At the DFT-r2SCAN level, YRh2Zn10 in Fmmm shows an unscreened free-carrier plasma energy ħω_p of 5.12 eV, a lowest principal unscreened plasma frequency of 4.82 eV, a lowest plasmon excitation energy of 12.77 eV, a plasmonic FOM (−Re ε/Im ε) at 633 nm of 0.66, a solar energy absorption of an opaque layer of 29 % and a luminous transmittance of a 10 nm thick film of 27 %.

According to DFT-r2SCAN, BaSrGe3 in Cmcm has an unscreened free-carrier plasma energy ħω_p of 3.27 eV, a lowest principal unscreened plasma frequency of 2.09 eV, a lowest plasmon excitation energy of 11.80 eV, a plasmonic FOM (−Re ε/Im ε) at 633 nm of 0.03, a solar energy absorption of an opaque layer of 55 % and a luminous transmittance of a 10 nm thick film of 42 %.

At the DFT-r2SCAN level, MoPt$_5$ in Cmmm shows an unscreened free-carrier plasma energy ħω_p of 4.75 eV, a lowest principal unscreened plasma frequency of 3.66 eV, a plasmonic FOM (−Re ε/Im ε) at 633 nm of 0.32, a solar energy absorption of an opaque layer of 29 %, a luminous transmittance of a 10 nm thick film of 10 % and a hyperbolic spectral bandwidth Δ(ħω) of 0.00 eV.

According to DFT-r2SCAN, CaYIn$_2$ in P4/mmm has an unscreened free-carrier plasma energy ħω_p of 4.71 eV, a lowest plasmon excitation energy of 11.93 eV, a solar energy absorption of an opaque layer of 40 %, a luminous transmittance of a 10 nm thick film of 18 %, a hyperbolic spectral bandwidth Δ(ħω) of 0.00 eV and an absorptive part ε$_2$ of the interband dielectric function averaged from 800 to 2500 nm of 21.

According to DFT-r2SCAN, Sr$_2$Mg$_3$Cd in R$\bar{3}$m has an unscreened free-carrier plasma energy ħω_p of 4.57 eV, a lowest principal unscreened plasma frequency of 4.51 eV, a lowest plasmon excitation energy of 9.41 eV, a plasmonic FOM (−Re ε/Im ε) at 633 nm of 2.1, a solar energy absorption of an opaque layer of 25 % and a luminous transmittance of a 10 nm thick film of 50 %.

At the DFT-r2SCAN level, Sr$_2$AuAl in P2$_1$/m shows an unscreened free-carrier plasma energy ħω_p of 3.38 eV, a lowest principal unscreened plasma frequency of 1.79 eV, a lowest plasmon excitation energy of 8.95 eV, a plasmonic FOM (−Re ε/Im ε) at 633 nm of 0.72, a solar energy absorption of an opaque layer of 40 % and a luminous transmittance of a 10 nm thick film of 50 %.

At the DFT-r2SCAN level, Ca3Cu8Ga3 in C2/m shows an unscreened free-carrier plasma energy ħω_p of 4.42 eV, a lowest principal unscreened plasma frequency of 3.92 eV, a lowest plasmon excitation energy of 12.64 eV, a plasmonic FOM (−Re ε/Im ε) at 633 nm of 0.81, a solar energy absorption of an opaque layer of 29 % and a luminous transmittance of a 10 nm thick film of 32 %.

According to DFT-r2SCAN, Ni$_2$PtSb in P4/mmm has an unscreened free-carrier plasma energy ħω_p of 4.12 eV, a lowest principal unscreened plasma frequency of 2.40 eV, a lowest plasmon excitation energy of 16.09 eV, a plasmonic FOM (−Re ε/Im ε) at 633 nm of 0.28, a solar energy absorption of an opaque layer of 40 % and a luminous transmittance of a 10 nm thick film of 20 %.

According to r²SCAN+rVV10, Ca$_8$As$_5$S in I$\bar{4}$ has an unscreened free-carrier plasma energy ħω_p of 1.65 eV, a lowest plasmon excitation energy of 14.38 eV, a solar energy absorption of an opaque layer of 74 %, a luminous transmittance of a 10 nm thick film of 76 %, a hyperbolic spectral bandwidth Δ(ħω) of 0.00 eV and an absorptive part ε$_2$ of the interband dielectric function averaged from 800 to 2500 nm of 4.4.

At the DFT-r2SCAN level, TmTiGe in P4/nmm shows an unscreened free-carrier plasma energy ħω_p of 2.82 eV, a lowest principal unscreened plasma frequency of 1.60 eV, a lowest plasmon excitation energy of 16.02 eV, a solar energy absorption of an opaque layer of 52 %, a luminous transmittance of a 10 nm thick film of 24 % and a hyperbolic spectral bandwidth Δ(ħω) of 0.00 eV.

According to DFT-r2SCAN, Ag$_6$Au$_5$Zn in Immm has an unscreened free-carrier plasma energy ħω_p of 7.97 eV, a lowest principal unscreened plasma frequency of 7.64 eV, a plasmonic FOM (−Re ε/Im ε) at 633 nm of 5.6, a solar energy absorption of an opaque layer of 15 %, a luminous transmittance of a 10 nm thick film of 55 % and a hyperbolic spectral bandwidth Δ(ħω) of 0.00 eV.

According to DFT-r2SCAN, Hf$_{10}$Sn$_7$ in P$\bar{3}$1m has an unscreened free-carrier plasma energy ħω_p of 2.40 eV, a lowest principal unscreened plasma frequency of 1.83 eV, a lowest plasmon excitation energy of 17.02 eV, a solar energy absorption of an opaque layer of 48 %, a luminous transmittance of a 10 nm thick film of 28 % and a hyperbolic spectral bandwidth Δ(ħω) of 0.00 eV.

At the DFT-r2SCAN level, YNi$_2$As$_2$ in I4/mmm shows an unscreened free-carrier plasma energy ħω_p of 4.27 eV, a lowest principal unscreened plasma frequency of 4.06 eV, a lowest plasmon excitation energy of 17.55 eV, a solar energy absorption of an opaque layer of 45 %, a luminous transmittance of a 10 nm thick film of 31 % and a hyperbolic spectral bandwidth Δ(ħω) of 0.00 eV.

According to DFT-r2SCAN, Pd$_6$Bi$_2$P in Fm$\bar{3}$m has an unscreened free-carrier plasma energy ħω_p of 4.33 eV, a lowest plasmon excitation energy of 12.60 eV, a plasmonic FOM (−Re ε/Im ε) at 633 nm of 0.13, a solar energy absorption of an opaque layer of 37 %, a luminous transmittance of a 10 nm thick film of 20 % and an absorptive part ε$_2$ of the interband dielectric function averaged from 800 to 2500 nm of 48.

According to DFT-r2SCAN, YAuGa in P63/mmc has an unscreened free-carrier plasma energy ħω_p of 5.34 eV, a lowest principal unscreened plasma frequency of 4.41 eV, a lowest plasmon excitation energy of 12.74 eV, a plasmonic FOM (−Re ε/Im ε) at 633 nm of 0.24, a solar energy absorption of an opaque layer of 42 % and a luminous transmittance of a 10 nm thick film of 36 %.

According to DFT-r2SCAN, Hf2Bi in C2/m has an unscreened free-carrier plasma energy ħω_p of 2.76 eV, a lowest principal unscreened plasma frequency of 2.28 eV, a lowest plasmon excitation energy of 17.15 eV, a solar energy absorption of an opaque layer of 47 %, a luminous transmittance of a 10 nm thick film of 18 % and a hyperbolic spectral bandwidth Δ(ħω) of 0.00 eV.